Simulation summary

Calculations on the (11-20) surface of Zr4AuGaN2 [P-6m2] (6.5 Å film) with HSE06 hybrid DFT yield a calculated E_g of 0.00 eV.
Calculations on a (110) thin film of Ti6C5 (about 9 Å thick, with Nb for the outermost Ti) with r2SCAN meta-GGA yield a calculated E_g of 0.00 eV.
Calculations on SbSeCl [P6_3mc] with HSE06+D3 yield a calculated E_g of 1.57 eV.
With DFT (PBEsol), we obtain for a (100) thin film of LaNiCuSi2 (about 8 Å thick (on the ordered crystal's own axes), with Ag for the outermost Cu) a calculated E_g of 0.00 eV.
Calculations on the (110) Ti2MoSb surface [P4/mmm] (9.6 Å film) with HISS yield a calculated E_g of 0.00 eV.
With vdW-DF-cx, we obtain for the (010) surface of In2ZrTe3 [C2/m] (19.2 Å film) a calculated E_g of 0.00 eV.
Calculations on the (001) BaMgS2 surface [Pmmn] (9.4 Å film) with HISS yield a calculated E_g of 3.63 eV.
With DFT-LDA, we obtain for Nb2RhCo [P4/mmm] a calculated E_g of 0.00 eV.
Calculations on the (001) surface of PbBrI [Pnma] (10.6 Å film) with PBEsol+D3(BJ) yield a calculated E_g of 2.22 eV.
With HSE06 hybrid DFT, we obtain for YPtNi [P-62m] a calculated E_g of 0.00 eV.
With HSE06 hybrid DFT, we obtain for the (010) surface of AgIn2SbTe2 [Cmc21] (11.8 Å film) a calculated E_g of 1.27 eV.
With HSE06 hybrid DFT, we obtain for PtTeCl2 [P-1] a calculated E_g of 1.85 eV.
With DFT-LDA, we obtain for the (10-10) GaAl2C surface [P6_3/mmc] (10.6 Å film) a calculated E_g of 0.00 eV.
With HSE06 hybrid DFT, we obtain for a (11-20) film of SrSn2Ge2 (about 10 Å thick (on the ordered crystal's own axes), with Al for the outermost Sn) a calculated E_g of 0.00 eV.
With rev-vdW-DF2, we obtain for a 2D sheet of TiBr2 (titanium dibromide) [C2/m] (4 layers) (remark: doubtful: the gap is so narrow that the bands may be crossed or inverted) a calculated E_g of 0.14 eV.
Calculations on a (10-10) thin film of MnNi5 (about 7 Å thick ({11-20} on the underlying hexagonal axes)) with HISS yield a calculated E_g of 0.00 eV.
Calculations on Ti12Ir2CuNi [Fm-3] with SCAN+rVV10 yield a calculated E_g of 0.00 eV.
Calculations on LaNb2O6 [C2/m] with BEEF-vdW yield a calculated E_g of 0.00 eV.
Calculations on the (001) BaTiS4 surface [C2/c] (11.1 Å film) with r2SCAN+D3(BJ) yield a calculated E_g of 1.52 eV.
Calculations on Ca2ScSbO6 [P21/c] with HSE06 hybrid DFT yield a calculated E_g of 5.85 eV.
Calculations on the (100) Rh3Sn4 surface [C2/m] (12.5 Å film) with DFT (PBEsol) yield a calculated E_g of 0.00 eV.
Calculations on the (010) AuAl surface [Pnma] (3.5 Å film) with r2SCAN meta-GGA yield a calculated E_g of 0.00 eV. Measurements on bulk AuAl (monoclinic B31, P21/m) find a band gap of 0 eV (metallic, no gap).
With HSE06 hybrid DFT, we obtain for the (010) Sr2IrGe surface [Amm2] (11.8 Å film) a calculated E_g of 0.00 eV.
With DFT (PBEsol), we obtain for the (010) surface of SrO2 (strontium peroxide) [C2/c] (5.7 Å film) a calculated E_g of 1.49 eV.